First-principles data

crystal	system	theory	remark	O 1s XPS peak shift toward higher binding energy from the average position inside the amorphous In3GaZn2O8 before the defect is introduced [eV]
amorphous Al2O3 on amorphous In3GaZn2O8	O atom (bonded to 2 Al at 1.79 to 1.80 Å, 1 Zn at 2.02 Å and 1 In at 2.41 Å; 3.2 Å from the defect's centre; 0.7 Å into the amorphous In3GaZn2O8 from the interface) at an O vacancy with added NH (charge +3; spin moment 1 μB; 1.0 Å into the amorphous In3GaZn2O8 from the interface) in a stack	HSE06 ΔSCF	atoms' shifts narrowly missed their lab check; one small model of the interface; the mean of any spin-split line; includes a wider rearrangement of the stack; atoms move off their sites	1.92